{"formula": "gas-phase reaction Al(EtCp) → Al(CH3) + cyclo[C(CH2)CHCHCHCH]", "xc": "PBE0-D3(BJ)", "imaginary frequency of the transition state (magnitude) [cm^-1]": 382, "d(C–C) at the saddle point for the bond being cleaved [Å]": 2.281, "r(Al···C) of the scissile bond in the transition structure [Å]": 2.395, "Al-C separation at the saddle point for the nascent bond [Å]": 2.222}
{"formula": "the first intermediate in the aqueous cleavage of the Si-N bond of Si(NH2)F2-N(SiH3)2 (a cluster model of silicon nitride) by OH⁻", "case": "3 further explicit waters, etchant at 1 mol/L, associative path; at this point: adduct", "xc": "ωB97M-V/SMD//B3LYP-D4", "Wiberg bond order (WBO) of the silicon–nitrogen bond to the leaving group": 0.69, "net atomic charge of the silicon centre from intrinsic atomic orbitals [e]": 1.85, "charge of the departing N atom in the intrinsic atomic orbital basis [e]": -1.32, "Wiberg bond index of the newly formed Si–O bond": 0.67}